Simulation summary

1. H⁺ fragment ion production via e⁻ + WHF₄ → WF₄ + H⁺ + 2e⁻ in the gas phase: CCSD(T)//ωB97X-D3(BJ) (remark: not checked against measurements) thermochemical threshold energy at 0 K 15.86 eV
2. gas-phase dissociative electron attachment e⁻ + AlH2(hmds) → AlH(hmds)⁻ + H, hmds: bis(trimethylsilyl)amido: PBE0-D3(BJ)//ωB97X-D3(BJ) (remark: not checked against measurements) thermochemical threshold energy at 0 K 2.18 eV
3. the gas-phase dissociative ionization e⁻ + Ni(CO)3(thf) → Ni(CO)2(thf)⁺ + CO + 2 e⁻, thf: tetrahydrofuran: ωB97M-V//ωB97X-D3(BJ) (remark: not checked against measurements; far from the other functionals; the double hybrid and the other functionals disagree) thermochemical threshold energy at 0 K 7.07 eV
4. gas-phase dissociative ionization e⁻ + GeMeF3 → GeMeF2⁺ + F + 2 e⁻: r2SCAN-D4//ωB97X-D3(BJ) (remark: not checked against measurements) thermochemical threshold energy at 0 K 13.78 eV
5. gas-phase dissociative ionization e⁻ + AlMe(dmae) → Al(dmae)⁺ + CH3 + 2 e⁻, dmae: 2-dimethylaminoethoxo: r2SCAN-D4//ωB97X-D3(BJ) (remark: not checked against measurements) thermochemical threshold energy at 0 K 8.45 eV
6. gas-phase dissociative ionization e⁻ + NbCl4(NHMe) → NbCl4⁺ + NHMe + 2 e⁻: ωB97M-V//ωB97X-D3(BJ) (remark: not checked against measurements) thermochemical threshold energy at 0 K 10.43 eV
7. gas-phase dissociative electron attachment e⁻ + MeSO3H → CH3SO3 + H⁻, parent molecule: methanesulfonic acid: PBE0-D3(BJ)//ωB97X-D3(BJ) (remark: not checked against measurements) thermochemical threshold energy at 0 K 3.77 eV
8. gas-phase dissociative ionization e⁻ + SiH3(iBu) → SiH3⁺ + iBu + 2 e⁻: CCSD(T)//ωB97X-D3(BJ) (remark: not checked against measurements) thermochemical threshold energy at 0 K 11.71 eV
9. gas-phase dissociative ionization e⁻ + SiMe2(OiPr) → SiMe2⁺ + OiPr + 2 e⁻: ωB97M-V//ωB97X-D3(BJ) (remark: not checked against measurements) thermochemical threshold energy at 0 K 11.42 eV
10. gas-phase dissociative ionization e⁻ + AsH2(iPr) → AsH(iPr)⁺ (rearranged) + H + 2 e⁻: B2GP-PLYP-D3(BJ)//ωB97X-D3(BJ) (remark: not checked against measurements) thermochemical threshold energy at 0 K 10.79 eV
11. Cl⁺ fragment ion production via e⁻ + GeCl₂(CO) → GeCl(CO) + Cl⁺ + 2e⁻ in the gas phase: PBE0-D3(BJ)//ωB97X-D3(BJ) (remark: not checked against measurements) thermochemical threshold energy at 0 K 16.58 eV
12. gas-phase dissociative ionization e⁻ + AlMe3(NMe3) → AlMe3 + NMe3⁺ + 2 e⁻: PBE0-D3(BJ)//ωB97X-D3(BJ) (remark: not checked against measurements) thermochemical threshold energy at 0 K 8.70 eV
13. gas-phase dissociative electron attachment e⁻ + MoCl5(SMe) → MoCl5 + SMe⁻: B2GP-PLYP-D3(BJ)//ωB97X-D3(BJ) (remark: not checked against measurements) thermochemical threshold energy at 0 K -0.89 eV
14. gas-phase dissociative electron attachment e⁻ + ZnEt(OSiH3) → Zn(OSiH3) + C2H5⁻: PBE0-D3(BJ)//ωB97X-D3(BJ) (remark: not checked against measurements) thermochemical threshold energy at 0 K 3.28 eV
15. gas-phase ion-pair formation e⁻ + AlMe2 → AlMe⁺ + CH3⁻ + e⁻: B2GP-PLYP-D3(BJ)//ωB97X-D3(BJ) (remark: not checked against measurements) thermochemical threshold energy at 0 K 9.58 eV
16. loss of O⁻ from RuO₂(OH) on gas-phase electron attachment to leave neutral RuO(OH): PBE0-D3(BJ)//ωB97X-D3(BJ) (remark: not checked against measurements; a ground state's spin is unsure) thermochemical threshold energy at 0 K 3.30 eV
17. reaction W(CO)₂(N₂)(g) + e⁻ → W(CO)₂(g) + N₂⁺(g) + 2e⁻: CCSD(T)//ωB97X-D3(BJ) (remark: not checked against measurements; some of this molecule's thresholds have a large triples correction) thermochemical threshold energy at 0 K 16.88 eV
18. F⁺ fragment ion production via e⁻ + PFBr → PBr + F⁺ + 2e⁻ in the gas phase: CCSD(T)//ωB97X-D3(BJ) (remark: not checked against measurements) thermochemical threshold energy at 0 K 22.04 eV
19. gas-phase dissociative ionization e⁻ + TeMe(NCO) → Te(NCO) + CH3⁺ + 2 e⁻: ωB97M-V//ωB97X-D3(BJ) (remark: not checked against measurements) thermochemical threshold energy at 0 K 11.95 eV
20. gas-phase dissociative electron attachment e⁻ + GaMe2(OiPr) → GaMe2 + OiPr⁻: PBE0-D3(BJ)//ωB97X-D3(BJ) (remark: not checked against measurements) thermochemical threshold energy at 0 K 2.32 eV
21. gas-phase dissociative ionization e⁻ + LaCl3(OMe2) → LaCl3⁺ + Me2O + 2 e⁻: PBE0-D3(BJ)//ωB97X-D3(BJ) (remark: not checked against measurements) thermochemical threshold energy at 0 K 11.10 eV
22. gas-phase dissociative ionization e⁻ + FeMe2 → FeMe + CH3⁺ + 2 e⁻: CCSD(T)//ωB97X-D3(BJ) (remark: not checked against measurements; spin-contaminated) thermochemical threshold energy at 0 K 12.56 eV
23. electron-induced dipolar dissociation of gaseous RuOCl₃ into Cl⁻ and RuOCl₂⁺: CCSD(T)//ωB97X-D3(BJ) (remark: not checked against measurements; some of this molecule's thresholds have a large triples correction) thermochemical threshold energy at 0 K 8.47 eV
24. electron-induced dipolar dissociation of gaseous TaOBr₂ into Br⁻ and TaOBr⁺: ωB97M-V//ωB97X-D3(BJ) (remark: not checked against measurements) thermochemical threshold energy at 0 K 9.16 eV
25. reaction Mg(O₂CH)₂(g) + e⁻ → Mg(O₂CH)(g) + O₂CH⁻(g): CCSD(T)//ωB97X-D3(BJ) (remark: not checked against measurements) thermochemical threshold energy at 0 K 2.23 eV
26. Cl⁺ fragment ion production via e⁻ + PO₂Cl → PO₂ + Cl⁺ + 2e⁻ in the gas phase: ωB97M-V//ωB97X-D3(BJ) (remark: not checked against measurements) thermochemical threshold energy at 0 K 16.48 eV
27. reaction CF₂ClBr(g) + e⁻ → CF₂Cl⁺(g) + Br(g) + 2e⁻: CCSD(T)//ωB97X-D3(BJ) thermochemical threshold energy at 0 K 11.25 eV
28. gas-phase electron-impact dissociative ionization e + S₂F₁₀ → SF₅⁺ + SF₅ + 2e, parent molecule: disulfur decafluoride: ωB97M-V//ωB97X-D3(BJ) (remark: not checked against measurements) thermochemical threshold energy at 0 K 11.23 eV
29. the gas-phase dissociative ionization e⁻ + SiCl2Br2 → SiClBr2⁺ + Cl + 2 e⁻: ωB97M-V//ωB97X-D3(BJ) (remark: not checked against measurements) thermochemical threshold energy at 0 K 12.22 eV
30. dissociative electron attachment to gas-phase YI yielding I⁻ and Y: PBE0-D3(BJ)//ωB97X-D3(BJ) (remark: not checked against measurements; an atom's spin-orbit lowering may be too small) thermochemical threshold energy at 0 K 0.63 eV
31. gas-phase dissociative electron attachment e⁻ + IrMeF3 → IrF3⁻ + CH3: B2GP-PLYP-D3(BJ)//ωB97X-D3(BJ) (remark: not checked against measurements; a ground state's spin is unsure) thermochemical threshold energy at 0 K -0.82 eV
32. gas-phase ion-pair formation e⁻ + Ga(allyl)Me2 → Ga(allyl)Me⁺ + CH3⁻ + e⁻: r2SCAN-D4//ωB97X-D3(BJ) (remark: not checked against measurements) thermochemical threshold energy at 0 K 9.08 eV